{"formula": "Si vacancy near the interface of pseudomorphic Si0.75Ge0.25 on Si(001)", "case": "7.6 Å into the Si0.75Ge0.25 from interface 1, at a site bonded to 1 Ge + 3 Si", "xc": "TASK", "remark": "one site in one model; shallow levels aren't counted", "stable charge with the Fermi level at the VBM of Si0.75Ge0.25 [e]": 0.00, "stable charge with the Fermi level at the CBM of Si0.75Ge0.25 [e]": -2}
{"formula": "a Si dangling bond (backed by one Ge, one O and one Si) near the interface of HfO2/SiO2 on Si0.75Ge0.25(001) strained to Si", "case": "0.6 Å into the Si0.75Ge0.25 from interface 1, the upper (001) face of Si0.75Ge0.25 against SiO2", "xc": "HISS", "remark": "one site in one model; shallow levels aren't counted", "stable charge with the Fermi level at the VBM of Si0.75Ge0.25 [e]": 1, "stable charge with the Fermi level at the CBM of Si0.75Ge0.25 [e]": 0.00}